First-principles data

compound	symmetry	functional	result
Mg4Pd2Ga5	P2/m, #10	DFT (r2SCAN)	elastic shear modulus 31.9 GPa; E 82.9 GPa; Poisson coefficient 0.30; mass per unit volume 5.69 g/cm^3; bulk modulus (K) 66.3 GPa; elastic anisotropy index Aᵁ 0.33
C2H2F3KO4S	P21/c, #14	r2SCAN+rVV10 shifted to the HSE06 gap	principal refractive index at 589 nm (35° from a) 1.45; nb(589 nm) 1.45; refractive index at 589 nm at 18° to the c axis 1.47